Simulation summary

[LAK] Pd6BC [P312] (remark: doubtful: it includes the strain energy of another functional's geometry): energy of mixing from Pd3B and Pd3C in the P6322 structure = 0.037 meV/atom